Relaxed structures from a DFT study of Bi on Si's site next to interstitial Si in Si (Fd-3m)

They can include metastable forms and reference structures, such as a clean host or a free molecule. Learned potentials proposed many of the starting structures, and made any amorphous part.

A periodic cell (BiSi216, net moment 1 μB), relaxed in HSE06:
217
Lattice="16.3327 0 0 0 0 16.3327 0 -16.3327 0" pbc="T T T"
Si 6.144 -15.651 0.684
Si 0.685 -15.647 0.715
Si 11.531 -15.649 0.731
Si 3.411 -12.922 0.685
Si 8.831 -12.93 0.66
Si 14.29 -12.874 0.748
Si 0.682 -10.189 0.684
Si 6.121 -10.212 0.67
Si 11.556 -10.211 0.675
Si 3.402 -7.502 0.66
Si 8.84 -7.493 0.678
Si 14.285 -7.495 0.701
Si 0.684 -4.802 0.731
Si 6.121 -4.777 0.675
Si 11.56 -4.773 0.707
Si 3.459 -2.043 0.748
Si 8.838 -2.048 0.701
Si 14.292 -2.041 0.711
Si 4.781 -14.283 2.035
Si 2.05 -11.552 2.035
Si 7.487 -11.566 2.03
Si 4.767 -8.846 2.03
Si 10.203 -8.849 2.038
Si 15.656 -8.832 2.048
Si 7.483 -6.13 2.038
Si 7.501 -0.676 2.048
Si 10.174 -14.279 2.052
Si 15.655 -14.274 2.061
Si 12.914 -11.535 2.069
Si 2.054 -6.159 2.052
Si 12.932 -6.125 2.061
Si 4.798 -3.419 2.069
Si 10.208 -3.401 2.061
Si 15.658 -3.408 2.061
Si 2.059 -0.678 2.061
Si 12.925 -0.675 2.061
Si 3.426 -15.64 3.397
Si 8.856 -15.649 3.415
Si 14.293 -15.642 3.408
Si 0.693 -12.907 3.397
Si 6.139 -12.925 3.398
Si 11.546 -12.918 3.396
Si 3.408 -10.194 3.398
Si 8.844 -10.209 3.402
Si 14.286 -10.179 3.387
Si 0.684 -7.477 3.415
Si 6.124 -7.488 3.402
Si 11.563 -7.492 3.401
Si 3.415 -4.787 3.396
Si 8.84 -4.77 3.401
Si 14.292 -4.759 3.422
Si 0.691 -2.04 3.408
Si 6.154 -2.047 3.387
Si 11.574 -2.041 3.422
Si 2.066 -14.267 4.743
Si 12.911 -14.277 4.739
Si 4.779 -11.554 4.748
Si 15.658 -11.521 4.723
Si 2.056 -3.422 4.739
Si 4.812 -0.675 4.723
Si 7.507 -14.283 4.757
Si 10.2 -11.564 4.774
Si 12.923 -8.86 4.751
Si 2.049 -8.826 4.757
Si 7.488 -8.845 4.763
Si 4.768 -6.133 4.774
Si 10.203 -6.129 4.755
Si 15.66 -6.113 4.778
Si 7.473 -3.41 4.751
Si 12.94 -3.393 4.786
Si 10.22 -0.673 4.778
Si 15.665 -0.668 4.759
Si 14.263 -12.861 6.033
Si 3.472 -2.07 6.033
Si 6.164 -15.653 6.096
Si 0.708 -15.625 6.092
Si 11.595 -15.643 6.137
Si 3.424 -12.909 6.105
Si 8.852 -12.931 6.139
Si 0.68 -10.169 6.096
Si 6.13 -10.202 6.127
Si 11.563 -10.203 6.13
Si 3.402 -7.481 6.139
Si 8.848 -7.485 6.126
Si 14.296 -7.521 6.084
Si 6.13 -4.77 6.13
Si 11.563 -4.77 6.11
Si 0.689 -4.738 6.137
Si 8.811 -2.037 6.084
Si 14.314 -2.018 6.136
Si 15.658 -14.166 7.347
Si 2.166 -0.675 7.347
Si 4.836 -14.262 7.423
Si 2.071 -11.497 7.423
Si 12.931 -6.183 7.412
Si 10.15 -3.402 7.412
Si 10.223 -14.293 7.494
Si 7.491 -11.562 7.492
Si 12.932 -11.563 7.479
Si 4.771 -8.842 7.492
Si 10.206 -8.841 7.491
Si 15.653 -8.838 7.488
Si 2.039 -6.11 7.494
Si 7.492 -6.127 7.491
Si 4.77 -3.401 7.479
Si 15.698 -3.329 7.521
Si 7.494 -0.68 7.488
Si 13.004 -0.635 7.52
Si 3.496 -15.649 8.716
Si 0.684 -12.837 8.716
Si 14.44 -15.51 8.82
Si 6.134 -12.928 8.847
Si 3.405 -10.198 8.847
Si 14.294 -10.21 8.846
Si 11.574 -7.483 8.847
Si 8.85 -4.759 8.847
Si 14.274 -4.833 8.751
Si 11.5 -2.059 8.751
Si 6.123 -2.038 8.846
Si 0.822 -1.893 8.82
Si 8.868 -15.662 8.856
Si 11.594 -12.941 8.853
Si 8.852 -10.21 8.851
Si 0.671 -7.465 8.856
Si 6.122 -7.481 8.851
Si 3.392 -4.739 8.854
Si 0.226 -16.107 9.886
Si 1.943 -14.39 9.911
Si 12.609 -3.724 9.978
Bi 14.405 -1.927 10.144
Si 7.493 -14.298 10.207
Si 12.983 -14.29 10.214
Si 4.672 -11.661 10.204
Si 10.219 -11.577 10.208
Si 15.668 -11.577 10.192
Si 7.433 -8.899 10.206
Si 2.035 -8.839 10.207
Si 12.929 -8.85 10.207
Si 10.157 -6.176 10.216
Si 4.755 -6.114 10.208
Si 15.624 -6.102 10.21
Si 7.483 -3.404 10.207
Si 2.042 -3.35 10.214
Si 4.756 -0.665 10.192
Si 10.231 -0.709 10.21
Si 3.246 -13.087 11.513
Si 6.121 -15.656 11.563
Si 11.615 -15.675 11.56
Si 8.856 -12.939 11.569
Si 14.312 -12.927 11.586
Si 6.058 -10.275 11.553
Si 0.677 -10.212 11.563
Si 11.571 -10.212 11.574
Si 3.394 -7.477 11.569
Si 8.794 -7.539 11.565
Si 14.289 -7.489 11.57
Si 11.479 -4.854 11.639
Si 6.121 -4.762 11.574
Si 0.658 -4.718 11.56
Si 3.406 -2.021 11.586
Si 8.844 -2.044 11.57
Si 0.12 -16.213 12.169
Si 14.829 -1.504 12.595
Si 4.716 -14.321 12.905
Si 10.232 -14.305 12.919
Si 2.012 -11.617 12.905
Si 7.469 -11.585 12.917
Si 12.94 -11.565 12.938
Si 4.747 -8.864 12.917
Si 10.196 -8.857 12.928
Si 15.652 -8.848 12.929
Si 2.028 -6.101 12.919
Si 7.476 -6.137 12.928
Si 4.768 -3.393 12.938
Si 7.485 -0.681 12.929
Si 12.936 -6.147 12.954
Si 10.186 -3.397 12.954
Si 15.56 -14.262 13.077
Si 2.071 -0.773 13.077
Si 15.782 -3.501 13.183
Si 12.832 -0.551 13.183
Si 3.409 -15.659 14.336
Si 8.853 -15.654 14.283
Si 0.674 -12.923 14.336
Si 6.092 -12.945 14.26
Si 11.568 -12.925 14.297
Si 3.388 -10.241 14.26
Si 8.827 -10.216 14.28
Si 14.292 -10.2 14.301
Si 0.679 -7.48 14.283
Si 6.117 -7.506 14.28
Si 11.558 -7.499 14.302
Si 3.408 -4.765 14.297
Si 8.834 -4.775 14.302
Si 6.133 -2.041 14.301
Si 14.269 -4.808 14.369
Si 11.525 -2.064 14.369
Si 14.203 -15.53 14.509
Si 0.803 -2.13 14.509
Si 7.473 -14.292 15.626
Si 4.759 -11.574 15.637
Si 10.193 -11.566 15.639
Si 2.041 -8.86 15.626
Si 7.481 -8.852 15.645
Si 4.766 -6.14 15.639
Si 2.042 -14.291 15.68
Si 15.644 -11.551 15.678
Si 12.924 -8.85 15.663
Si 15.656 -6.156 15.688
Si 10.205 -6.128 15.662
Si 7.483 -3.408 15.663
Si 12.925 -3.408 15.698
Si 4.782 -0.688 15.678
Si 10.177 -0.677 15.688
Si 15.655 -0.678 15.696
Si 12.86 -14.194 15.804
Si 2.138 -3.473 15.804

A periodic cell (BiSi216, charge +1), relaxed in HSE06:
217
Lattice="16.3327 0 0 0 0 16.3327 0 -16.3327 0" pbc="T T T"
Si 11.552 -15.655 0.697
Si 0.685 -15.65 0.695
Si 6.152 -15.646 0.707
Si 3.409 -12.922 0.694
Si 8.848 -12.924 0.683
Si 14.29 -12.924 0.691
Si 0.685 -10.192 0.702
Si 6.127 -10.205 0.682
Si 11.568 -10.203 0.68
Si 3.406 -7.483 0.684
Si 8.847 -7.485 0.681
Si 14.288 -7.494 0.693
Si 0.68 -4.773 0.693
Si 6.127 -4.764 0.683
Si 11.563 -4.767 0.683
Si 3.413 -2.042 0.694
Si 8.848 -2.045 0.682
Si 14.288 -2.045 0.686
Si 4.769 -14.29 2.049
Si 10.2 -14.287 2.047
Si 15.65 -14.289 2.047
Si 2.044 -11.564 2.05
Si 7.486 -11.565 2.042
Si 12.926 -11.561 2.042
Si 4.766 -8.845 2.042
Si 10.207 -8.845 2.042
Si 2.045 -6.126 2.046
Si 7.487 -6.126 2.042
Si 12.927 -6.126 2.042
Si 4.769 -3.408 2.047
Si 10.204 -3.407 2.04
Si 15.651 -3.406 2.045
Si 2.046 -0.683 2.049
Si 7.493 -0.684 2.049
Si 12.926 -0.681 2.043
Si 15.649 -8.848 2.052
Si 3.406 -15.652 3.405
Si 8.838 -15.649 3.393
Si 14.286 -15.65 3.402
Si 0.68 -12.927 3.403
Si 6.127 -12.924 3.404
Si 11.567 -12.922 3.397
Si 3.406 -10.203 3.403
Si 8.847 -10.205 3.402
Si 14.288 -10.21 3.406
Si 0.681 -7.489 3.392
Si 6.126 -7.485 3.403
Si 11.567 -7.486 3.403
Si 3.407 -4.765 3.404
Si 8.847 -4.766 3.402
Si 14.287 -4.767 3.4
Si 0.68 -2.045 3.402
Si 6.126 -2.045 3.403
Si 11.56 -2.043 3.395
Si 15.646 -6.145 4.743
Si 10.18 -0.685 4.735
Si 2.046 -14.286 4.758
Si 7.492 -14.287 4.756
Si 12.922 -14.285 4.753
Si 4.768 -11.563 4.761
Si 10.206 -11.567 4.762
Si 15.649 -11.57 4.762
Si 12.926 -8.851 4.762
Si 2.044 -8.837 4.751
Si 7.486 -8.845 4.763
Si 4.764 -6.126 4.764
Si 10.208 -6.126 4.763
Si 2.038 -3.409 4.76
Si 7.484 -3.407 4.76
Si 12.92 -3.404 4.752
Si 4.765 -0.683 4.763
Si 15.643 -0.687 4.755
Si 6.141 -15.655 6.108
Si 0.673 -15.648 6.105
Si 11.51 -15.632 6.066
Si 3.406 -12.924 6.117
Si 8.841 -12.922 6.122
Si 14.286 -12.931 6.121
Si 0.676 -10.188 6.101
Si 6.125 -10.203 6.124
Si 11.568 -10.21 6.123
Si 3.404 -7.489 6.121
Si 8.847 -7.486 6.123
Si 14.288 -7.492 6.117
Si 0.677 -4.795 6.089
Si 6.128 -4.767 6.119
Si 11.567 -4.763 6.123
Si 3.404 -2.051 6.123
Si 8.84 -2.043 6.116
Si 14.262 -2.029 6.11
Si 2.052 -11.529 7.45
Si 15.607 -3.448 7.433
Si 12.862 -0.638 7.417
Si 4.797 -14.278 7.455
Si 10.197 -14.285 7.478
Si 15.665 -14.285 7.473
Si 7.486 -11.561 7.482
Si 12.93 -11.571 7.485
Si 10.206 -8.851 7.482
Si 4.768 -8.842 7.483
Si 15.651 -8.847 7.48
Si 2.04 -6.132 7.473
Si 7.486 -6.126 7.482
Si 12.921 -6.141 7.477
Si 4.772 -3.406 7.482
Si 10.196 -3.404 7.476
Si 7.488 -0.681 7.482
Si 2.058 -0.645 7.465
Si 0.77 -2.168 8.71
Si 3.465 -15.654 8.812
Si 8.846 -15.65 8.842
Si 14.226 -15.604 8.782
Si 0.674 -12.869 8.794
Si 6.136 -12.924 8.846
Si 11.565 -12.931 8.842
Si 3.411 -10.2 8.845
Si 8.85 -10.21 8.844
Si 14.287 -10.205 8.843
Si 0.686 -7.493 8.838
Si 6.137 -7.494 8.843
Si 11.561 -7.492 8.844
Si 3.438 -4.801 8.826
Si 8.844 -4.767 8.843
Si 14.287 -4.796 8.843
Si 6.13 -2.045 8.844
Si 11.555 -2.029 8.818
Si 14.807 -1.466 9.362
Si 2.225 -14.098 10.034
Si 7.491 -14.289 10.206
Si 12.917 -14.285 10.22
Si 10.206 -11.57 10.205
Si 15.656 -11.553 10.211
Si 4.799 -11.537 10.204
Si 2.048 -8.844 10.205
Si 7.497 -8.848 10.205
Si 12.924 -8.847 10.206
Si 15.648 -6.153 10.203
Si 4.784 -6.143 10.211
Si 10.187 -6.145 10.201
Si 2.09 -3.455 10.231
Si 7.489 -3.406 10.207
Si 12.877 -3.448 10.163
Si 4.783 -0.683 10.217
Si 10.199 -0.687 10.199
Si 0.19 -1.734 11.078
Si 6.139 -15.65 11.573
Si 11.549 -15.648 11.561
Bi 0.669 -15.539 11.557
Si 3.461 -12.876 11.592
Si 8.847 -12.927 11.569
Si 14.238 -12.869 11.563
Si 0.682 -10.194 11.571
Si 6.146 -10.192 11.574
Si 11.545 -10.188 11.565
Si 3.413 -7.493 11.569
Si 8.837 -7.489 11.569
Si 14.282 -7.493 11.574
Si 0.683 -4.812 11.572
Si 6.137 -4.773 11.568
Si 11.533 -4.795 11.566
Si 3.441 -2.056 11.585
Si 8.846 -2.045 11.569
Si 14.155 -2.168 11.658
Si 4.788 -14.289 12.939
Si 10.203 -14.286 12.934
Si 2.043 -11.551 12.931
Si 7.494 -11.564 12.932
Si 12.894 -11.529 12.94
Si 4.772 -8.846 12.934
Si 10.195 -8.837 12.932
Si 15.649 -8.844 12.936
Si 2.055 -6.146 12.943
Si 7.49 -6.126 12.933
Si 12.918 -6.132 12.928
Si 4.791 -3.419 12.942
Si 10.204 -3.409 12.927
Si 7.493 -0.683 12.935
Si 12.909 -0.645 12.946
Si 15.675 -3.455 12.979
Si 15.479 -14.098 13.113
Si 2.199 -0.734 13.087
Si 8.849 -15.652 14.295
Si 0.704 -12.876 14.349
Si 6.138 -12.922 14.297
Si 11.561 -12.924 14.294
Si 3.41 -10.203 14.299
Si 8.847 -10.203 14.294
Si 14.289 -10.2 14.299
Si 0.68 -7.493 14.301
Si 6.128 -7.483 14.295
Si 11.565 -7.489 14.292
Si 3.407 -4.766 14.296
Si 8.848 -4.765 14.295
Si 14.271 -4.801 14.326
Si 0.697 -2.056 14.33
Si 11.567 -2.051 14.292
Si 6.138 -2.042 14.302
Si 14.256 -15.654 14.353
Si 3.487 -15.629 14.376
Si 2.05 -14.289 15.676
Si 7.493 -14.29 15.658
Si 12.9 -14.278 15.686
Si 4.768 -11.569 15.656
Si 10.205 -11.563 15.656
Si 15.649 -11.537 15.687
Si 2.046 -8.846 15.661
Si 7.486 -8.845 15.655
Si 12.927 -8.842 15.656
Si 4.768 -6.125 15.656
Si 10.208 -6.126 15.652
Si 15.655 -6.143 15.672
Si 2.054 -3.419 15.68
Si 7.491 -3.408 15.658
Si 12.927 -3.406 15.66
Si 4.814 -0.686 15.702
Si 10.208 -0.683 15.653
Si 15.662 -0.683 15.671

A periodic cell (BiSi216, charge +2, net moment 1 μB), relaxed in HSE06:
217
Lattice="16.3327 0 0 0 0 16.3327 0 -16.3327 0" pbc="T T T"
Si 6.127 -15.656 0.679
Si 0.689 -15.646 0.681
Si 11.562 -15.638 0.676
Si 3.426 -12.952 0.676
Si 8.824 -12.952 0.682
Si 14.294 -12.944 0.678
Si 0.74 -10.269 0.663
Si 11.515 -10.274 0.69
Si 6.127 -10.216 0.678
Bi 14.282 -7.596 0.689
Si 3.425 -7.498 0.675
Si 8.83 -7.491 0.679
Si 6.126 -4.766 0.678
Si 0.775 -4.72 0.696
Si 11.493 -4.716 0.669
Si 3.429 -2.028 0.682
Si 8.824 -2.028 0.673
Si 14.281 -1.967 0.69
Si 14.019 -4.409 0.952
Si 4.782 -14.295 2.043
Si 10.2 -14.292 2.045
Si 15.659 -14.293 2.043
Si 2.08 -11.607 2.048
Si 7.479 -11.579 2.04
Si 12.933 -11.591 2.039
Si 4.774 -8.857 2.043
Si 10.173 -8.873 2.028
Si 2.08 -6.142 2.045
Si 7.48 -6.127 2.041
Si 4.774 -3.402 2.042
Si 2.077 -0.651 2.031
Si 7.48 -0.675 2.046
Si 10.173 -3.365 2.057
Si 15.815 -3.32 2.115
Si 12.907 -0.652 2.065
Si 15.832 -9.041 2.217
Si 12.738 -6.079 2.234
Si 8.845 -15.654 3.405
Si 3.423 -15.639 3.411
Si 14.296 -15.639 3.41
Si 0.69 -12.941 3.406
Si 6.128 -12.934 3.407
Si 11.564 -12.936 3.407
Si 3.416 -10.217 3.404
Si 8.83 -10.224 3.409
Si 0.74 -7.485 3.445
Si 6.126 -7.49 3.404
Si 3.418 -4.762 3.407
Si 8.837 -4.77 3.404
Si 6.128 -2.042 3.406
Si 11.564 -2.035 3.407
Si 14.282 -10.274 3.457
Si 11.464 -7.579 3.507
Si 14.303 -4.716 3.478
Si 0.771 -1.94 3.497
Si 2.05 -14.293 4.77
Si 7.487 -14.293 4.766
Si 12.927 -14.292 4.771
Si 4.77 -11.576 4.769
Si 10.206 -11.573 4.765
Si 15.664 -11.61 4.8
Si 2.078 -8.862 4.795
Si 7.481 -8.851 4.767
Si 12.943 -8.873 4.798
Si 4.772 -6.128 4.769
Si 10.165 -6.122 4.807
Si 15.673 -6.145 4.785
Si 2.072 -3.412 4.789
Si 7.486 -3.402 4.767
Si 12.914 -3.365 4.798
Si 4.771 -0.682 4.767
Si 10.202 -0.677 4.769
Si 15.644 -0.645 4.799
Si 6.128 -15.653 6.126
Si 11.566 -15.654 6.127
Si 0.691 -15.636 6.147
Si 14.29 -12.952 6.148
Si 3.408 -12.931 6.129
Si 8.846 -12.934 6.125
Si 0.687 -10.216 6.133
Si 6.125 -10.214 6.128
Si 11.563 -10.224 6.141
Si 3.424 -7.487 6.141
Si 14.292 -7.491 6.141
Si 0.691 -4.761 6.136
Si 6.129 -4.764 6.127
Si 11.568 -4.77 6.134
Si 3.419 -2.037 6.14
Si 8.846 -2.043 6.125
Si 14.298 -2.028 6.148
Si 8.82 -7.495 6.151
Si 4.767 -14.294 7.487
Si 10.206 -14.293 7.484
Si 15.657 -14.291 7.507
Si 2.048 -11.574 7.492
Si 7.486 -11.574 7.485
Si 12.931 -11.579 7.493
Si 4.772 -8.854 7.495
Si 10.204 -8.851 7.491
Si 15.66 -8.856 7.49
Si 2.051 -6.13 7.489
Si 7.472 -6.126 7.499
Si 12.93 -6.127 7.492
Si 4.774 -3.405 7.49
Si 10.205 -3.402 7.485
Si 15.657 -3.403 7.492
Si 2.047 -0.68 7.491
Si 7.487 -0.682 7.485
Si 12.926 -0.675 7.492
Si 3.406 -15.651 8.849
Si 8.845 -15.653 8.843
Si 14.293 -15.656 8.845
Si 6.125 -12.933 8.846
Si 11.564 -12.934 8.843
Si 3.406 -10.212 8.85
Si 8.843 -10.214 8.846
Si 14.293 -10.216 8.845
Si 0.687 -7.49 8.845
Si 11.567 -7.49 8.846
Si 3.41 -4.765 8.844
Si 8.845 -4.764 8.843
Si 14.294 -4.766 8.846
Si 0.687 -2.042 8.847
Si 6.127 -2.04 8.845
Si 11.566 -2.042 8.843
Si 0.686 -12.927 8.855
Si 6.12 -7.489 8.852
Si 2.046 -14.291 10.209
Si 7.485 -14.294 10.205
Si 12.929 -14.295 10.189
Si 4.764 -11.574 10.207
Si 10.203 -11.576 10.202
Si 15.655 -11.569 10.209
Si 2.045 -8.85 10.207
Si 7.476 -8.854 10.2
Si 12.928 -8.857 10.197
Si 4.766 -6.126 10.205
Si 10.202 -6.128 10.199
Si 15.658 -6.128 10.199
Si 2.052 -3.403 10.2
Si 7.482 -3.405 10.198
Si 12.93 -3.402 10.198
Si 4.766 -0.681 10.205
Si 10.205 -0.682 10.201
Si 15.658 -0.674 10.197
Si 11.561 -15.639 11.548
Si 14.295 -12.952 11.545
Si 8.83 -7.488 11.548
Si 14.297 -7.498 11.547
Si 14.289 -2.028 11.542
Si 0.686 -15.655 11.564
Si 6.123 -15.651 11.565
Si 3.404 -12.931 11.568
Si 8.842 -12.931 11.564
Si 0.684 -10.209 11.568
Si 6.122 -10.212 11.566
Si 11.567 -10.217 11.555
Si 3.413 -7.491 11.558
Si 0.694 -4.77 11.551
Si 6.127 -4.765 11.561
Si 11.564 -4.762 11.553
Si 3.409 -2.044 11.563
Si 8.831 -2.037 11.552
Si 4.763 -14.291 12.926
Si 10.201 -14.293 12.921
Si 15.658 -14.294 12.922
Si 2.044 -11.569 12.928
Si 7.479 -11.574 12.924
Si 12.923 -11.607 12.891
Si 4.765 -8.85 12.926
Si 10.177 -8.862 12.893
Si 15.652 -8.844 12.921
Si 2.062 -6.125 12.91
Si 7.482 -6.13 12.92
Si 12.926 -6.142 12.892
Si 4.772 -3.403 12.92
Si 10.182 -3.412 12.9
Si 15.673 -3.375 12.878
Si 2.052 -0.679 12.92
Si 7.48 -0.681 12.924
Si 12.94 -0.651 12.894
Si 14.308 -10.269 14.232
Si 11.526 -7.485 14.231
Si 14.276 -4.72 14.196
Si 11.474 -1.94 14.201
Si 3.407 -15.655 14.286
Si 8.825 -15.636 14.28
Si 14.29 -15.646 14.283
Si 0.687 -12.936 14.284
Si 6.116 -12.927 14.286
Si 11.565 -12.941 14.282
Si 3.403 -10.209 14.288
Si 8.839 -10.216 14.284
Si 0.707 -7.489 14.264
Si 6.127 -7.49 14.285
Si 3.42 -4.77 14.277
Si 8.835 -4.761 14.281
Si 0.698 -2.048 14.274
Si 6.125 -2.042 14.284
Si 12.755 -9.041 15.472
Si 12.856 -3.32 15.489
Si 2.05 -14.294 15.646
Si 7.465 -14.291 15.647
Si 12.929 -14.293 15.646
Si 4.762 -11.569 15.649
Si 10.171 -11.61 15.641
Si 7.481 -8.856 15.645
Si 4.773 -6.128 15.646
Si 10.186 -6.146 15.631
Si 15.753 -5.966 15.551
Si 2.093 -3.375 15.632
Si 7.48 -3.403 15.648
Si 4.774 -0.674 15.646
Si 15.682 -0.669 15.622
Si 15.653 -11.588 15.651
Si 2.051 -8.843 15.652
Si 10.172 -0.645 15.66

A periodic cell (BiSi216, charge +3), relaxed in HSE06:
217
Lattice="16.3327 0 0 0 0 16.3327 0 -16.3327 0" pbc="T T T"
Bi 0.845 -15.652 0.68
Si 6.14 -15.652 0.68
Si 11.486 -15.652 0.68
Si 14.161 -15.652 0.68
Si 3.471 -12.87 0.696
Si 8.834 -12.921 0.676
Si 14.247 -12.844 0.663
Si 0.684 -10.188 0.684
Si 6.146 -10.183 0.684
Si 11.554 -10.183 0.674
Si 3.405 -7.486 0.68
Si 8.851 -7.486 0.68
Si 14.29 -7.486 0.68
Si 0.684 -4.784 0.677
Si 6.146 -4.789 0.677
Si 11.554 -4.789 0.687
Si 3.471 -2.102 0.664
Si 8.834 -2.05 0.685
Si 14.247 -2.127 0.698
Si 4.787 -14.293 2.04
Si 7.486 -11.56 2.047
Si 2.052 -11.544 2.031
Si 4.766 -8.843 2.042
Si 10.201 -8.839 2.048
Si 15.651 -8.838 2.045
Si 2.047 -6.132 2.048
Si 7.489 -6.144 2.045
Si 12.928 -6.134 2.044
Si 10.176 -3.436 2.032
Si 7.485 -0.685 2.046
Si 10.182 -14.263 2.07
Si 12.89 -11.528 2.063
Si 4.805 -3.444 2.054
Si 15.67 -3.432 2.059
Si 12.834 -0.764 2.125
Si 15.557 -14.136 2.196
Si 2.252 -0.878 2.239
Si 8.834 -15.657 3.411
Si 6.13 -12.923 3.409
Si 11.557 -12.915 3.417
Si 3.411 -10.199 3.41
Si 8.845 -10.203 3.406
Si 14.295 -10.194 3.408
Si 0.683 -7.486 3.408
Si 6.124 -7.491 3.408
Si 11.567 -7.487 3.408
Si 3.41 -4.777 3.407
Si 8.833 -4.784 3.414
Si 14.284 -4.779 3.411
Si 6.135 -2.049 3.41
Si 14.247 -15.669 3.488
Si 3.471 -15.636 3.463
Si 0.734 -12.852 3.48
Si 0.679 -2.1 3.46
Si 11.473 -2.127 3.488
Si 2.052 -14.301 4.788
Si 7.486 -14.286 4.772
Si 12.89 -14.27 4.805
Si 4.765 -11.566 4.766
Si 10.198 -11.556 4.776
Si 15.643 -11.533 4.8
Si 2.044 -8.843 4.768
Si 7.484 -8.847 4.767
Si 12.926 -8.843 4.77
Si 4.769 -6.132 4.77
Si 10.206 -6.131 4.769
Si 15.655 -6.131 4.771
Si 2.059 -3.443 4.804
Si 7.486 -3.411 4.772
Si 12.938 -3.428 4.789
Si 4.805 -0.693 4.805
Si 10.176 -0.671 4.797
Si 15.67 -0.698 4.793
Si 11.554 -15.659 6.15
Si 0.684 -15.649 6.144
Si 6.146 -15.649 6.15
Si 3.411 -12.923 6.134
Si 8.845 -12.926 6.13
Si 14.295 -12.924 6.139
Si 0.688 -10.187 6.145
Si 6.126 -10.206 6.126
Si 11.568 -10.203 6.129
Si 3.407 -7.488 6.129
Si 8.844 -7.488 6.128
Si 14.289 -7.487 6.129
Si 0.68 -4.785 6.146
Si 6.124 -4.769 6.13
Si 11.56 -4.778 6.139
Si 8.833 -2.053 6.144
Si 3.41 -2.046 6.138
Si 14.284 -2.05 6.14
Si 4.766 -14.291 7.49
Si 10.201 -14.285 7.494
Si 15.651 -14.288 7.495
Si 2.044 -11.565 7.49
Si 7.484 -11.565 7.485
Si 12.926 -11.563 7.489
Si 4.767 -8.847 7.486
Si 10.206 -8.845 7.487
Si 15.651 -8.838 7.494
Si 2.048 -6.135 7.496
Si 7.486 -6.127 7.488
Si 12.929 -6.13 7.491
Si 4.769 -3.409 7.493
Si 10.206 -3.408 7.492
Si 15.655 -3.41 7.492
Si 2.047 -0.687 7.493
Si 7.489 -0.684 7.505
Si 12.928 -0.683 7.495
Si 3.405 -15.652 8.847
Si 8.851 -15.652 8.847
Si 14.29 -15.652 8.847
Si 0.683 -12.925 8.847
Si 6.124 -12.925 8.841
Si 11.567 -12.925 8.845
Si 3.407 -10.204 8.845
Si 8.844 -10.205 8.844
Si 14.289 -10.204 8.846
Si 0.682 -7.486 8.847
Si 6.126 -7.486 8.847
Si 11.565 -7.486 8.847
Si 3.407 -4.768 8.849
Si 8.844 -4.767 8.849
Si 14.289 -4.768 8.848
Si 0.683 -2.047 8.847
Si 11.567 -2.047 8.848
Si 6.124 -2.047 8.852
Si 2.047 -14.285 10.201
Si 7.489 -14.288 10.188
Si 12.928 -14.289 10.199
Si 4.769 -11.562 10.201
Si 10.206 -11.564 10.201
Si 15.655 -11.561 10.202
Si 2.048 -8.837 10.198
Si 7.486 -8.845 10.206
Si 12.93 -8.841 10.202
Si 4.767 -6.125 10.207
Si 10.206 -6.126 10.206
Si 15.651 -6.133 10.199
Si 2.044 -3.407 10.204
Si 7.484 -3.406 10.208
Si 12.926 -3.409 10.204
Si 4.766 -0.681 10.204
Si 10.201 -0.687 10.2
Si 15.651 -0.684 10.199
Si 0.684 -15.656 11.549
Si 6.146 -15.655 11.544
Si 11.554 -15.645 11.544
Si 8.833 -12.919 11.549
Si 0.68 -10.187 11.547
Si 0.688 -4.784 11.548
Si 3.41 -12.925 11.556
Si 14.285 -12.922 11.554
Si 6.124 -10.203 11.564
Si 11.56 -10.194 11.555
Si 3.407 -7.484 11.565
Si 8.844 -7.483 11.566
Si 14.289 -7.485 11.565
Si 6.126 -4.765 11.567
Si 11.568 -4.768 11.564
Si 3.411 -2.049 11.56
Si 8.845 -2.046 11.564
Si 14.295 -2.047 11.555
Si 4.805 -14.279 12.889
Si 10.176 -14.301 12.897
Si 15.67 -14.274 12.9
Si 7.486 -11.561 12.921
Si 2.06 -11.529 12.89
Si 12.938 -11.544 12.905
Si 4.769 -8.84 12.923
Si 10.206 -8.84 12.925
Si 15.655 -8.841 12.922
Si 2.044 -6.129 12.926
Si 7.484 -6.125 12.926
Si 12.926 -6.128 12.924
Si 4.765 -3.405 12.927
Si 10.198 -3.415 12.917
Si 15.643 -3.439 12.893
Si 2.052 -0.67 12.905
Si 7.486 -0.686 12.921
Si 12.89 -0.702 12.889
Si 3.471 -15.668 14.231
Si 14.247 -15.635 14.205
Si 0.679 -12.872 14.233
Si 11.473 -12.845 14.206
Si 0.734 -2.119 14.213
Si 8.834 -15.648 14.282
Si 6.135 -12.923 14.283
Si 3.41 -10.195 14.286
Si 8.833 -10.188 14.28
Si 14.285 -10.193 14.283
Si 0.683 -7.486 14.286
Si 6.124 -7.48 14.286
Si 11.567 -7.484 14.286
Si 3.411 -4.773 14.284
Si 8.845 -4.769 14.287
Si 14.295 -4.778 14.285
Si 11.557 -2.056 14.276
Si 6.13 -2.048 14.284
Si 2.252 -14.093 15.454
Si 15.557 -0.835 15.497
Si 7.485 -14.287 15.648
Si 12.834 -14.207 15.568
Si 4.805 -11.528 15.64
Si 15.67 -11.539 15.635
Si 2.047 -8.84 15.646
Si 7.489 -8.827 15.648
Si 12.928 -8.838 15.65
Si 10.201 -6.133 15.646
Si 15.651 -6.134 15.649
Si 7.486 -3.411 15.646
Si 12.89 -3.444 15.631
Si 10.182 -0.709 15.624
Si 10.176 -11.536 15.662
Si 4.766 -6.129 15.651
Si 2.052 -3.427 15.662
Si 4.787 -0.679 15.653
